DFT results

ordered RbAuSe0.75S0.25 (#44) by r2SCAN50 (remark: doubtful: it includes the strain energy of another functional's geometry) => ΔH_mix relative to RbAuS (Cmcm) and RbAuSe (Cmcm) 1.391 meV per atom
RuCoNiAl3 (P4mm) by DFT-PBEsol (remark: without LO-TO splitting) => highest Γ-point phonon frequency 391 cm-1
Ca2MgN2 (C2/m), -0.5% biaxial strain in the (001) plane by DFT-HSE06 => a-axis lattice constant 11.42 angstrom, lattice parameter b 4.791 angstrom, lattice parameter c 7.411 angstrom, mass density 2.531 g/cm3, mean nearest-neighbour (NN) spacing 2.165 angstrom, minimum first-shell distance around Ca 2.319 angstrom
Ge2Ru (#12), -0.5% axial strain in the [100] direction by DFT-r2SCAN => a-axis lattice constant 8.954 angstrom, lattice parameter b 3.095 angstrom, lattice parameter c 7.678 angstrom, mass density 8.782 g/cm3, mean nearest-neighbour (NN) spacing 2.485 angstrom, minimum first-shell distance around Ge 2.405 angstrom